Computed values

r²SCAN run on MoNb15O40F [C2, #5] finished: net spin moment = 0.0 μB/atom